DFT results

We ran r²SCAN+rVV10 on K2TeSe3 (P213) and found that its shear modulus is 7 GPa and its Young's modulus is 18 GPa.